Computed values

Within r2SCAN+rVV10, ZrO2:Mg (Pca2₁, 6.25% cation-site substitution, 3.12% of O sites vacant for charge balance) ((111) thin film under 0% biaxial strain, one quasirandom Zr30Mg2O62 supercell) is found to have a mean Born effective charge of Mg of 2.28 e, a mean Born effective charge of Zr of 5.30 e and a mean Born effective charge of O of -2.64 e.